Computed values

a-InGaZnO₄ model prepared by cooling at 270 K/ps, Zn atom (bonded to 4 O at 1.92 to 2.17 Å), melt-quench model no. 1, without defects / LAK on r2SCAN geometries (remark: such values missed their lab check; a learned potential made the glass) / quadrupole coupling C_Q of ⁶⁷Zn: 28.7 MHz